First-principles data

With PBEsol, we obtain for the Σ9 (114)[1-10] symmetric tilt grain boundary in bcc Ta (remark: the same calculation in r2SCAN missed its lab check; may depend on the cell's size) a grain boundary energy per unit area of 1.328 J m-2.
With r²SCAN, we obtain for the asymmetric 46.4° grain boundary (12 -11 5)/(16 -3 -5) (Σ29) in fcc Cu (remark: not checked against measurements) a grain boundary energy per unit area of 0.91 J m-2.
With r²SCAN, we obtain for the Σ17 (530)[001] symmetric tilt grain boundary in bcc Mo (remark: this method missed its lab check) a grain boundary energy per unit area of 2.053 J m-2 and an interface excess volume per area of 0.22 Å.
Calculations on the Σ89 (994)[1-10] symmetric tilt grain boundary in bcc W with PBEsol (remark: the same calculation in r2SCAN missed its lab check) yield a grain boundary energy per unit area of 2.870 J m-2.
Calculations on the Σ9 (221)[1-10] symmetric tilt grain boundary in rock-salt TiN with RPBE (remark: not checked against measurements) yield a grain boundary energy per unit area of 1.982 J m-2.
With r²SCAN, we obtain for the Σ3 (110)/(114)[1-10] asymmetric tilt grain boundary in rock-salt ZrN (remark: not checked against measurements) a grain boundary energy per unit area of 1.294 J m-2 and an interface excess volume per area of 0.55 Å.
Calculations on the Σ11 (113)[1-10] symmetric tilt grain boundary in fluorite CoSi2 with RPBE (remark: not checked against measurements; may include another fault beside the boundary; a lower structure may exist) yield a grain boundary energy per unit area of 0.822 J m-2.
Calculations on the Σ29 (423)[11-2] symmetric tilt grain boundary in rock-salt MgO with r²SCAN (remark: not checked against measurements) yield a grain boundary energy per unit area of 2.413 J m-2 and a grain-boundary free volume per unit area of 0.61 Å.
Calculations on the (11-27)[1-100] symmetric tilt grain boundary in hcp Ru with r²SCAN (remark: this method missed its lab check) yield a grain boundary energy per unit area of 2.16 J m-2 and an interface excess volume per area of 0.29 Å.
Calculations on the asymmetric 76° grain boundary (-1 -5 2)/(-1 1 0) in C49 ZrSi2 with RPBE (remark: not checked against measurements) yield a grain boundary energy per unit area of 1.13 J m-2.
Calculations on the asymmetric 64° grain boundary (-2 1 -15)/(6 -3 5) in D022 Al3Ti with RPBE (remark: not checked against measurements) yield a grain boundary energy per unit area of 1.07 J m-2.
With PBEsol, we obtain for the Σ43 (335)[1-10] symmetric tilt grain boundary in rock-salt TaC (remark: not checked against measurements) a grain boundary energy per unit area of 2.206 J m-2.
Calculations on the [001] asymmetric tilt Σ5 (110)/(7-10) GB of fcc-Rh with PBEsol (remark: the same calculation in r2SCAN missed its lab check) yield a grain boundary energy per unit area of 1.781 J m-2.
Calculations on the asymmetric 90.0° tilt grain boundary about [110], (-1 1 0)/(0 0 -1) in CsCl-type RuAl with RPBE (remark: not checked against measurements) yield a grain boundary energy per unit area of 1.41 J m-2.
Calculations on the Σ7 (111) twist grain boundary in fcc Ag with PBEsol (remark: the same calculation in r2SCAN missed its lab check; sensitive to the k-points) yield a grain boundary energy per unit area of 0.256 J m-2.
With PBEsol, we obtain for the Σ9 (552)/(-1-12)[1-10] asymmetric tilt grain boundary in bcc Nb (remark: the same calculation in r2SCAN missed its lab check) a grain boundary energy per unit area of 1.296 J m-2.
With r²SCAN, we obtain for the Σ25 (534)[11-2] symmetric tilt grain boundary in fcc Ir (remark: this method missed its lab check) a grain boundary energy per unit area of 1.595 J m-2 and an interface excess volume per area of 0.30 Å.
Calculations on the Σ5 (740)/(810)[001] asymmetric tilt grain boundary in diamond-cubic Si with r²SCAN (remark: not checked against measurements) yield a grain boundary energy per unit area of 0.434 J m-2 and a grain-boundary free volume per unit area of 0.12 Å.
Calculations on the [1-100](11-26) symmetric tilt GB (tilt axis, then GB plane) in hcp Re with r²SCAN (remark: this method missed its lab check) yield a grain boundary energy per unit area of 1.587 J m-2 and an interface excess volume per area of 0.16 Å.
With r²SCAN, we obtain for the Σ13 [001](510) symmetrical tilt grain boundary in fcc aluminum (remark: this method missed its lab check) a grain boundary energy per unit area of 0.67 J m-2 and an interface excess volume per area of 0.38 Å.
With r²SCAN, we obtain for the Σ13 (510)[001] symmetric tilt grain boundary in θ-CuAl2 (remark: not checked against measurements; a lower structure may exist; sensitive to the k-points) a grain boundary energy per unit area of 0.468 J m-2 and a grain-boundary free volume per unit area of 0.02 Å.
With r²SCAN, we obtain for a twin boundary on the (10-15) plane of WC-type MoP (remark: not checked against measurements; a lower structure may exist) a grain boundary energy per unit area of 1.748 J m-2 and an interface excess volume per area of 0.30 Å.
Calculations on the (11-23)[1-100] symmetric tilt grain boundary in AlB2-type TiB2 with PBEsol (remark: not checked against measurements) yield a grain boundary energy per unit area of 3.278 J m-2.
Calculations on the Σ9 (221)[1-10] symmetric tilt grain boundary in diamond-cubic C with r²SCAN (remark: not checked against measurements) yield a grain boundary energy per unit area of 1.298 J m-2 and a grain-boundary free volume per unit area of 0.07 Å.